According to PET-OMAD-S (machine-learned potential), In3AlAs2Sb2 [No. 156] (+2% uniaxial strain parallel to [0001]) has a volume of 30.1 Å³ per atom. According to MACE-MPA-0 (machine-learned potential), Nb2Cr3Co [No. 166] has a volume of 13.7 Å³ per atom. At the GGA-PBEsol level, Mg2Cd4TeSSe4 [No. 12] shows a volume of 22.1 Å³ per atom. According to optB88-vdW, HfNbRuZn [No. 139] (remark: doubtful: it relaxed to a cell whose proportions differ from the given one's by over 8%) has a volume of 16.7 Å³ per atom. At the r²SCAN level, LaInO [No. 129] shows a volume of 23.9 Å³ per atom. At the r²SCAN+D3(BJ) level, CaMgSi3 [No. 31] shows a volume of 22.1 Å³ per atom. According to rVV10, TiZrSnC [No. 186] has a volume of 16.9 Å³ per atom. At the r²SCAN+D3(BJ) level, SrAgPO4 [I-4] shows a volume of 17.3 Å³ per atom.